First-principles data

bare Mo(110) versus amorphous Si2N2O with 1.7 NH2, 3.4 OH and 3.4 NH per nm², initial uptake of MoO2Cl2 after the inhibitor (dimethylamino)trimethylsilane (100 Pa; a full layer wherever it stays), precursor at 10 Pa by transition-state theory on rev-vdW-DF2//r2SCAN+rVV10 (no better than guessing on published processes) (remark: this method missed its lab check on sticking probabilities; first steps on ideal surfaces, not a film's selectivity; one patch of a glass that a learned potential made; the slab has a lower form; this approach missed its lab check on selectivity; uptake on Mo(110) may be too high) -> log10 of the uptake rate ratio of Mo(110) to Si<sub>2</sub>N<sub>2</sub>O at 250 °C 16.3, log10 of the uptake rate ratio of Mo(110) to Si<sub>2</sub>N<sub>2</sub>O at 400 °C 13.9, log10 of the uptake rate ratio of Mo(110) to Si<sub>2</sub>N<sub>2</sub>O at 550 °C 12.3